Computed values

* TiNbSi (space group P-62m): DFT-r2SCAN bulk modulus 178 GPa
* GdHoCu2O4 (space group P-3m1, #164): DFT-r2SCAN mean electron effective mass 1.20 electron masses